First-principles data

Within r2SCAN, cubic TaNiSi [F-43m] is found to have an enthalpy of formation of -0.36 eV/atom.
monoclinic BaSrY2Se6 [Cm] was studied in optB88-vdW (remark: doubtful: it includes the strain energy of another functional's geometry), where its enthalpy of formation equals -1.89 eV/atom.
YBiO4 [P2/c] was studied in HSE06 (remark: doubtful: it includes the strain energy of another functional's geometry), where its enthalpy of formation equals -2.02 eV/atom.
orthorhombic HfNbV2C4 [Pmm2] was studied in r2SCAN, where its enthalpy of formation equals -0.67 eV/atom.
Mg2PH [R-3m] was studied in PBEsol, where its enthalpy of formation equals -0.27 eV/atom.
orthorhombic IrAl7 [Cmmm] was studied in HSE06 (remark: doubtful: it includes the strain energy of another functional's geometry), where its enthalpy of formation equals -0.28 eV/atom.
orthorhombic LaAuInGa2 [Imm2] was studied in HSE06, where its enthalpy of formation equals -0.68 eV/atom.
orthorhombic SrLaAgSSe2 [Cmcm] was studied in HSE06, where its enthalpy of formation equals -1.78 eV/atom.
cubic CuSn2 [Fm-3m] was studied in LDA, where its enthalpy of formation equals 0.00 eV/atom.
rhombohedral In5NP2As2 [R3m] was studied in r2SCAN+SOC, where its enthalpy of formation equals -0.19 eV/atom.
triclinic CuC2NH2I [P-1] was studied in BEEF-vdW, where its enthalpy of formation equals -0.11 eV/atom.
tetragonal ScTiNi2 [P4/mmm] was studied in r2SCAN, where its enthalpy of formation equals -0.43 eV/atom.
BaMgPd2Zn [I-4m2] was studied in AM05 (remark: doubtful: it includes the strain energy of another functional's geometry), where its enthalpy of formation equals -0.48 eV/atom.
rhombohedral Mg4HgS2Se3 [R3m] was studied in AM05, where its enthalpy of formation equals -1.07 eV/atom.
rhombohedral TiZrSnSe6 [R3] was studied in PBEsol (remark: doubtful: it includes the strain energy of another functional's geometry), where its enthalpy of formation equals -0.85 eV/atom.
Within rSCAN, tetragonal ZrV2N [P4/nmm] (remark: doubtful: it includes the strain energy of another functional's geometry) is found to have an enthalpy of formation of -1.00 eV/atom.